Task: estimate the r2SCAN+rVV10 result for In on As's site in As2Se3 (space group C2/m) (on the 4i site with 6 Se neighbours at a mean 2.68 Å) (remark: this charge state isn't settled).
Answer: distance from the In atom to its nearest neighbour, Se (charge -2) 2.72 Å and displacement of the In atom from the lattice site (charge -2) 0.19 Å